Computed values

We ran r2SCAN+rVV10 on LaCoAs (space group No. 109) (in the unit cell of LaPtAs) and found that its density of states within about 0.2 eV of the Fermi level is 0.110 states/eV per atom, its spin polarisation near the Fermi level is 15.66 % and its largest spin moment on one atom is 1.565 μB.

When BaLuO6I (space group No. 149) is calculated with SevenNet-0 (machine-learned potential), the formation energy is -2.03 eV/atom.

We ran revTPSS on Ge6SSeTe4 (space group No. 164) and found that its volume is 24.3 Å³/atom.

When MnAlGe (space group No. 59) (AFM ↑↓↑↓) is calculated with DFT-HSE06 (remark: doubtful: it includes the strain energy of another functional's geometry), the energy relative to the parallel start is 6.821 meV per Mn atom.

We ran DFT-HSE06 on YbPd2Pt (space group No. 123) (remark: without LO-TO splitting) and found that its highest zone-center phonon frequency is 165 cm-1.

When Cs3NbO8 (space group No. 121) is calculated with DFT-r2SCAN, the calculated smallest direct gap is 3.540 eV.

When Mn4FeAl2O (space group No. 164) is calculated with DFT-PBEsol, the density of states within about 0.2 eV of the Fermi level is 0.993 states/eV per atom, the spin polarisation near the Fermi level is 14.37 % and the largest spin moment on one atom is 2.368 μB.

We ran DFT-PBEsol on La3IrNi2Pb3 (space group No. 189) ((0001) plane strained biaxially by -0.75%) and found that its volume is 22.6 Å³/atom.

We ran BEEF-vdW on W2NiAg (space group No. 25) (under 4 GPa) and found that its volume is 15.0 Å³/atom.

We ran RS-DDH on AlAsSiS (space group P3m1) (+1% biaxial strain in the (0001) plane) and found that its calculated band gap is 1.97 eV.

When SnPt3Te8 (space group No. 10) is calculated with r2SCAN-L, the density of states within about 0.4 eV of the Fermi level is 0.363 states/eV per atom.

When Co2PtMn (space group No. 47) is calculated with DFT (LDA) (remark: not the ground state; doubtful: the cells may be in different spin or electronic states, so their differences needn't come from the stated change), the largest spin moment on one atom is 0.653 μB, the magnetocrystalline anisotropy (positive for an easy axis) is -0.171 meV/atom, the magnetocrystalline anisotropy per volume (positive for an easy axis) is -2.466 MJ/m³ and the orbital moment of the most magnetic element is 0.013 μB.

We ran MS-PBEl on In4NP2Sb (space group No. 156) (ordered P3m1 structure with 10% unlike-atom pairs) (remark: doubtful: it includes the strain energy of another functional's geometry) and found that its energy relative to the P3m1 order with 40% unlike pairs is -9.430 meV/atom.

When Sr3WO6 (space group C2/m) is calculated with DFT-r2SCAN, the lattice constant a is 10.12 Å, the lattice constant b is 5.916 Å, the lattice constant c is 6.000 Å, the density is 6.019 g/cm³, the mean distance to the nearest neighbour is 2.100 Å and the β of the conventional cell is 123.6 °.

When Rh4NiCu (space group No. 156) (-0.8% [0001] uniaxial strain) is calculated with DFT-r2SCAN, the calculated band gap is 0.00 eV.

We ran DFT (LDA) on ZnP2 (space group No. 160) ((11-20) plane strained biaxially by +1%, remaining dimensions unchanged) and found that its density of states within about 0.2 eV of the Fermi level is 0.329 states/eV per atom, its mean Fermi velocity is 9.340 10⁵ m/s, its energy relative to the unstrained cell is 2.263 meV/atom and its mean in-plane stress, positive in tension is 2.283 GPa.

We ran DFT-HSE06 on NaNbS2 (space group No. 187) ((0001) plane strained biaxially by -3%) and found that its mean electron effective mass is 0.45 m_e.

We ran DFT (LDA) on Na2SiSe3 (space group Cmc21) (-1% biaxial strain in the (001) plane) and found that its calculated band gap is 2.07 eV.

We ran PET-OMat-S (machine-learned potential) on FePtNi2 (space group No. 123) and found that its lowest optical phonon at the zone centre (negative if imaginary) is 139.2 cm⁻¹.

We ran PET-OMat-S (machine-learned potential) on Co3Zn2Ga (space group No. 164) and found that its shear modulus (Hill average) is 77.51 GPa, its Young's modulus (Hill average) is 201.1 GPa, its elastic constant C11 is 298.1 GPa, its elastic constant C12 is 112.8 GPa, its elastic constant C13 is 84.68 GPa and its elastic constant C33 is 324.6 GPa.

We ran DFT-r2SCAN on β-PbO2 ((001) plane strained biaxially by +1%) and found that its energy relative to the unstrained cell is 1.132 meV/atom and its mean in-plane stress, positive in tension is 1.532 GPa.

When K3NbO2SeS (space group No. 35) is calculated with DFT-PBEsol, the energy relative to the Cm order is 1.553 meV/atom.

When Ru3Zn (space group No. 44) is calculated with DFT-PBEsol, the volume is 13.4 Å³/atom.

When WTiSSe3 (space group No. 12) (under 1.5 GPa) is calculated with r2SCAN+D3(BJ), the density of states within about 0.4 eV of the Fermi level is 0.497 states/eV per atom.

When CsMg2Pb2As3 (space group No. 47) is calculated with DFT-PBEsol, the volume is 30.4 Å³/atom.

We ran B1WC on Na2ScCrSe4 (space group No. 10) (parallel spins) and found that its largest spin moment on one atom is 3.071 μB.

When SrMgLiSi2 (space group No. 131) is calculated with DFT (LDA), the volume is 20.5 Å³/atom.

We ran DFT-r2SCAN on TiRu5Al4 (space group No. 123) (under 10 GPa) and found that its density of states within about 0.2 eV of the Fermi level is 0.681 states/eV per atom.

When TaNbCr2Mo2 (space group No. 44) is calculated with DFT-r2SCAN, the formation energy is 0.12 eV/atom.

When Pb3In2O5Se (space group No. 123) is calculated with DFT-r2SCAN, the volume is 17.3 Å³/atom.

We ran DFT (LDA) on In2CuMnS4 (space group No. 38) and found that its calculated band gap is 0.00 eV.

When CsVSb (space group P4/nmm) is calculated with DFT-PBEsol, the net magnetic moment is 0.00 μB/atom.